| Formula | Symmetry | Case | Method | Result | observed |
|---|---|---|---|---|---|
| cubic RaTiO₃ | No. 221 | - | r2SCAN+rVV10 | theoretical density 8.12 g cm⁻³; energy relative to competing phases 21 meV atom⁻¹; cohesive energy (E_coh) 6.38 eV atom⁻¹ | - |
| rhombohedral Ti₆PoS₁₄ | No. 148 | - | HSE06+D3 | theoretical density 3.57 g cm⁻³; energy relative to competing phases 89 meV atom⁻¹ | - |
| trigonal Co₈Ir₁₅Zn₉ | No. 156 | - | r2SCAN | theoretical density 15.35 g cm⁻³; energy relative to competing phases 51 meV atom⁻¹; Fermi-level density of states 0.52 per eV per atom | - |
| Rh2CuGa4 | R3m | no spin | r2SCAN | theoretical density 8.85 g cm⁻³; cohesive energy (E_coh) 4.20 eV atom⁻¹; Fermi-level density of states 0.31 per eV per atom | - |
| NaNi2Te3 | P63/mmc | - | r2SCAN | theoretical density 6.42 g cm⁻³; cohesive energy (E_coh) 3.24 eV atom⁻¹; Fermi-level density of states 0.466 per eV per atom | - |
| HfFe6Si6 | Immm | - | r2SCAN | theoretical density 6.99 g cm⁻³; energy relative to competing phases 20 meV atom⁻¹; cohesive energy (E_coh) 5.15 eV atom⁻¹; Fermi-level density of states 0.47 per eV per atom | - |
| zinc gallate spinel | - | - | r2SCAN+rVV10 | theoretical density 6.23 g cm⁻³; energy relative to competing phases -61 meV atom⁻¹; cohesive energy (E_coh) 4.81 eV atom⁻¹ | density 6.17 g/cm³ (spinel, single crystal) |
| trigonal CoSe₂ (cobalt diselenide) | No. 164 | - | r2SCAN | theoretical density 6.58 g cm⁻³; energy relative to competing phases 50 meV atom⁻¹; cohesive energy (E_coh) 3.55 eV atom⁻¹; Fermi-level density of states 0.55 per eV per atom | CoSe2 (trogtalite, Pa-3): density 7.162 g/cm³ (298 K, X-ray cell volume) |
| tetragonal CeZnAsN | No. 129 | - | r2SCAN+rVV10 | theoretical density 6.95 g cm⁻³; energy relative to competing phases -124 meV atom⁻¹; cohesive energy (E_coh) 4.64 eV atom⁻¹ | - |
| cubic germanium telluride | - | - | rev-vdW-DF2 | theoretical density 6.16 g cm⁻³; energy relative to competing phases 15 meV atom⁻¹ | density 5.97 g/cm³ (NaCl type, solid at the melting point) |
| cubic Th₁₆Au₁₅In₁₆ | No. 217 | - | r2SCAN | theoretical density 10.90 g cm⁻³; energy relative to competing phases 25 meV atom⁻¹; cohesive energy (E_coh) 4.62 eV atom⁻¹; Fermi-level density of states 0.25 per eV per atom | - |
| tetragonal LaAc₂V₂N₆ | No. 139 | - | r2SCAN | theoretical density 8.10 g cm⁻³; energy relative to competing phases 2 meV atom⁻¹; cohesive energy (E_coh) 5.91 eV atom⁻¹; Fermi-level density of states 0.26 per eV per atom | - |
| rhombohedral TlRhGeS₄ | No. 148 | - | r2SCAN | theoretical density 4.71 g cm⁻³; energy relative to competing phases 42 meV atom⁻¹; cohesive energy (E_coh) 3.80 eV atom⁻¹ | - |
| NiSc2O4 | P4122 | - | r2SCAN+U | theoretical density 4.32 g cm⁻³; energy relative to competing phases 82 meV atom⁻¹ | - |
| BaPt4 | R-3m | - | revTPSS | theoretical density 15.82 g cm⁻³; Fermi-level density of states 0.53 per eV per atom | - |
| monoclinic AgBi₂Te₄ | No. 12 | - | r2SCAN | theoretical density 7.49 g cm⁻³; energy relative to competing phases 59 meV atom⁻¹; cohesive energy (E_coh) 2.52 eV atom⁻¹; Fermi-level density of states 0.54 per eV per atom | - |
| monoclinic SrAs₃ (strontium triarsenide) | No. 12 | - | r2SCAN+rVV10 | theoretical density 5.19 g cm⁻³; energy relative to competing phases -49 meV atom⁻¹; cohesive energy (E_coh) 3.53 eV atom⁻¹; Fermi-level density of states 0.06 per eV per atom | - |
| hexagonal Ti₂Ni₃Si | No. 194 | - | r2SCAN | theoretical density 6.71 g cm⁻³; energy relative to competing phases 19 meV atom⁻¹; cohesive energy (E_coh) 5.30 eV atom⁻¹; Fermi-level density of states 0.86 per eV per atom | - |
| trigonal Ba₆BiAl(BO₃)₆ | No. 164 | - | r2SCAN+rVV10 | theoretical density 5.52 g cm⁻³; energy relative to competing phases 53 meV atom⁻¹; cohesive energy (E_coh) 6.30 eV atom⁻¹ | - |
| monoclinic Cu₁₆Mg₇PdSi₈Se₂₄S₈ | No. 8 | - | r2SCANh | theoretical density 4.55 g cm⁻³; energy relative to competing phases 20 meV atom⁻¹ | - |
| tetragonal CaAgReO₅ | No. 129 | - | r2SCAN | theoretical density 5.34 g cm⁻³; energy relative to competing phases 38 meV atom⁻¹; cohesive energy (E_coh) 5.24 eV atom⁻¹ | - |
| hexagonal GeTaSe₂ | No. 187 | - | r2SCAN+rVV10 | theoretical density 7.84 g cm⁻³; energy relative to competing phases 208 meV atom⁻¹; cohesive energy (E_coh) 4.95 eV atom⁻¹; Fermi-level density of states 0.49 per eV per atom | - |
| rhombohedral Re₄Te₅S₃ | No. 160 | - | r2SCAN+rVV10 | theoretical density 9.27 g cm⁻³; cohesive energy (E_coh) 4.74 eV atom⁻¹ | - |
| trigonal Zr₂TiPb₂C₂ | No. 164 | - | r2SCAN | theoretical density 8.82 g cm⁻³; cohesive energy (E_coh) 5.91 eV atom⁻¹; Fermi-level density of states 0.361 per eV per atom | - |
| tetragonal SrSc₅As₅S | No. 123 | - | r2SCAN | theoretical density 4.58 g cm⁻³; energy relative to competing phases 81 meV atom⁻¹; cohesive energy (E_coh) 4.93 eV atom⁻¹; Fermi-level density of states 0.08 per eV per atom | - |
| B1 beryllium oxide | - | - | r2SCAN | theoretical density 3.50 g cm⁻³; energy relative to competing phases 504 meV atom⁻¹; cohesive energy (E_coh) 5.79 eV atom⁻¹ | BeO (P63mc): cohesive energy 6.063 eV per atom (enthalpy of atomization); BeO (wurtzite, P63mc): density 3.025 g/cm³ (single crystal) |
| monoclinic Cu₁₆SiB₁₆S₃₁ | No. 3 | - | r2SCAN | theoretical density 4.06 g cm⁻³; energy relative to competing phases 51 meV atom⁻¹; cohesive energy (E_coh) 4.43 eV atom⁻¹ | - |
| orthorhombic KU₂Pt₄ | No. 71 | - | r2SCAN | theoretical density 13.30 g cm⁻³; energy relative to competing phases 194 meV atom⁻¹; cohesive energy (E_coh) 5.56 eV atom⁻¹; Fermi-level density of states 0.87 per eV per atom | - |
| rhombohedral Li₂MgV₄B₁₀F₂ | No. 166 | - | r2SCAN | theoretical density 3.51 g cm⁻³; energy relative to competing phases 85 meV atom⁻¹; cohesive energy (E_coh) 5.70 eV atom⁻¹; Fermi-level density of states 0.31 per eV per atom | - |
| orthorhombic Ca₂ThB₆C₆ | No. 55 | - | PBEsol | theoretical density 4.70 g cm⁻³; energy relative to competing phases -2 meV atom⁻¹; Fermi-level density of states 0.15 per eV per atom | - |
| Cu2SO4 | Fddd | - | r2SCAN | theoretical density 4.21 g cm⁻³; energy relative to competing phases 74 meV atom⁻¹; cohesive energy (E_coh) 4.13 eV atom⁻¹ | density 3.605 g/cm³ |
| trigonal Ti₂SnO₆ | No. 162 | - | r2SCAN | theoretical density 5.33 g cm⁻³; energy relative to competing phases 45 meV atom⁻¹; cohesive energy (E_coh) 6.09 eV atom⁻¹ | - |